DFT results

Cl/Mo(100) at a coverage of 10.1 atoms/nm², recoil ejection of Cl from the surface, kick along the outward normal to the Cl atom, which has 2 Cl-Mo bonds to the surface and is outermost, 0.79 nm² cell at 0 K / r²SCAN / ⟨d(Cl-Mo)⟩ to the surface before the kick 2.44 Å / initial Bader charge of the Cl recoil atom -0.50 e / average Bader charge on the bonded Mo neighbours prior to recoil 0.45 e